{"compound": "InGaZnO4", "space_group": "P2/m", "system": "Hf on In's site next to a vacancy of In, Ga and Zn ordered in rows, charge -1, spin 1/2, on the In site with 6 O at a mean 2.19 Å and the In site with 6 O at a mean 2.19 Å, about C1 symmetry, nucleus: In with 6 O at 2.11 to 2.26 Å, 3.99 Å from the atom with the most spin", "method": "HSE", "remark": "the sign means little, as η is near 1", "e²Qq/h of ¹¹⁵In [MHz]": -132, "asymmetry parameter η": 0.96}
{"compound": "bixbyite In2O3", "system": "Ag-on-In substitution, charge +1, spin 1/2, on the In site with 6 O at a mean 2.18 Å, about Ci symmetry, nucleus: In with 6 O at 2.13 to 2.28 Å, 3.37 Å from the atom with the most spin, mean of 2 alike", "method": "r²SCAN on HSE06 geometries", "e²Qq/h of ¹¹⁵In [MHz]": 165, "net spin within the atom's Voronoi cell [electrons]": -0.002}